DFT results

monazite EuPO₄ by PBE0 => net magnetic moment 1.0 μB/atom
Ba₄Ge₃S₉Cl₂ [P6₃, #173] by AM05 => lattice constant a 9.868 Å, lattice constant c 12.110 Å; vs experiment: a = 9.82, c = 12.054 Å (hexagonal)
wolframite-type MgWO₄, r2SCAN-optimized structure by r²SCAN with independent particles and HSE06's gap => electronic permittivity 4.40
PtHg₂ [P4/mmm, #123] by r2SCAN => formation energy -0.1 eV/atom; vs experiment: formation enthalpy -5.5 kcal/mol, or -0.0795 eV/atom